Task: estimate the DD-PBE0 on HSE06 geometries result for chromium replacing silicon in sinoite (disilicon dinitride oxide) (charge +1, spin 1/2, about C1 symmetry, nucleus: Si with 1 O at 1.61 Å and 3 N at 1.70 to 1.77 Å, 3.0 Å from the atom with the most spin).
Answer: Voronoi spin population of the atom 0.007 electrons

Q: What does rev-vdW-DF2 give for the band of the O-H stretch of hydrogen-bonded OH bonded to Si (one mode per cell) at the reacting site after the step O-H* + Hf(MeCp)2Me(OMe) → O-Hf(MeCp)Me(OMe)* + MeCpH on OH-terminated α-cristobalite SiO2(101) with 4.9 single Si-OH groups per nm² (A_cell = 1.6 nm²) (remark: not checked against measurements; the product may have lower forms)?
A: The infrared intensity per cell for polarization perpendicular to the surface is 300 km/mol.

Task: estimate the LAK on r2SCAN geometries result for a Ga atom (bonded to 4 O; 3.79 Å from the defect) at interstitial H (charge -1; as a hydroxyl; nearest metals Ga at 2.4 Å, In at 2.8 Å, In at 3.0 Å, In at 3.2 Å and Ga at 3.2 Å) in a-In–Ga–Zn–O with cation ratio In:Ga:Zn = 3:2:1 (remark: such values missed their lab check; a learned potential made the glass; it may ionize in a larger cell; metals trap two of the electrons, and in HSE06 such forms are almost never as stable as charge +1; includes a lasting rearrangement of the glass).
Answer: ⁷¹Ga quadrupolar coupling constant C_Q 17.7 MHz

Q: What does RPBE on rescaled rev-vdW-DF2 geometries give for Ge in place of one Ti atom 3.1 Å below the Si/Ti-terminated TiSi(210) surface (axes b < c < a, Ge relaxes off the site) (remark: the same calculation in rev-vdW-DF2 missed its lab check on pure metals)?
A: The Ge_Ti defect formation energy with chemical potentials from solid Ge and solid Ti is 3.42 eV and the segregation energy ΔE_seg referenced to a like site 5.1 Å beneath the surface (negative values favour this site) is -0.56 eV.